First-principles data

rock-salt MgO(0 0 1) surface, 6.3 Å film by PBE+D3(BJ) → conduction band minimum below the vacuum level 1.71 eV; vs observed: MgO (rocksalt, Fm-3m): electron affinity 0.85 eV (300 K)
Al2TeSe, sheet by DFT-PBE → conduction band minimum below the vacuum level 3.68 eV
RbAuBr₃ (rubidium gold bromide) in C2/m, (0 1 0) face, 7.5 Å film by DFT-PBE → conduction band minimum below the vacuum level 5.28 eV
rutile (TiO₂), (1 1 0) face, 13.1 Å film by DFT-PBEsol → conduction band minimum below the vacuum level 5.34 eV; vs observed: TiO2 (rutile, P42/mnm): electron affinity 4 eV
Cs₂O (cesium oxide) in R3̄m, (112̄0) face, 10.7 Å film by PBE+D3(BJ) → conduction band minimum below the vacuum level 1.56 eV; vs observed: Cs2O (R-3m): electron affinity 0.6 eV (approximate)
LiGaO₂ (lithium gallium oxide) in P4/mmm, (1 1 0) face, 8.5 Å film by DFT-PBE → conduction band minimum below the vacuum level 4.95 eV
GeSi₂N₄(0 1 0) surface in P2₁/m, 5.9 Å film by DFT-PBEsol → conduction band minimum below the vacuum level 4.55 eV
PbZnSe₂ (lead zinc selenide) in R3m, sheet, 4 layers by HSE03 (remark: doubtful) → conduction band minimum below the vacuum level 4.93 eV
rutile GeO₂(1 0 0) surface in P4₂/mnm, 11.1 Å film by DFT-PBEsol → conduction band minimum below the vacuum level 6.29 eV
ordered PbSe₀.₆Te₀.₄(1 0 0) surface in C2/m, 6.4 Å film by vdW-DF → conduction band minimum below the vacuum level 3.73 eV
PbSiC₂(112̄0) surface in P3m1, 3.4 Å film by DFT-PBE → conduction band minimum below the vacuum level 4.19 eV
SiTe₂(1 1 0) surface in I4̄2d, 15.5 Å film by PBE0@PBE → conduction band minimum below the vacuum level 3.98 eV
ordered Sn₀.₂₅Ge₀.₇₅(112̄0) surface in R3m, 4.2 Å film, hydrogen-capped by DFT-PBEsol → conduction band minimum below the vacuum level 3.29 eV
ScBi₂SbTe₆ in Cm, sheet, 1 layer by DFT-PBE (remark: doubtful) → conduction band minimum below the vacuum level 3.93 eV
ordered Hf₀.₅Zr₀.₅Se₂ in P2₁/m, sheet, 2 layers by PBE+D3(BJ) → conduction band minimum below the vacuum level 5.15 eV
1T-SnSe₂ in P3̄m1, sheet, 3 layers by HSE06@PBE → conduction band minimum below the vacuum level 5.11 eV; vs observed: SnSe2 (P-3m1): electron affinity 5.18 eV (n-type)
SrCdF₄ (strontium cadmium fluoride) in R3̄m, (112̄0) face, 5.9 Å film by HSE06@PBE → conduction band minimum below the vacuum level 2.23 eV
6H-CdI₂ in P3̄m1, sheet, 3 layers by r²SCAN+rVV10 → conduction band minimum below the vacuum level 3.98 eV
alpha-Ge(0 0 1) surface, 5.7 Å film, hydrogen-capped by DFT (LDA) → conduction band minimum below the vacuum level 2.80 eV
Y₂Sc₃N₅ (yttrium scandium nitride) in I4/mmm, (1 1 0) face, 9.3 Å film by DFT (r2SCAN) → conduction band minimum below the vacuum level 2.86 eV
alpha-quartz SiO2 in P3221, (0001) surface, 9.1 Å film by DFT-PBE → conduction band minimum below the vacuum level 4.68 eV; vs observed: SiO2 (amorphous): electron affinity 0.9 eV (298 K)
Al4GeO8 in C2/m, (001) surface, 7.6 Å film by DFT (r2SCAN) → conduction band minimum below the vacuum level 4.33 eV
rhombohedral BiI₃ in R3̄, sheet, 3 layers by HSE06@PBE → conduction band minimum below the vacuum level 3.73 eV
Janus PtSSe in P3m1, sheet, 1 layer by DFT (LDA) (remark: doubtful) → conduction band minimum below the vacuum level 4.41 eV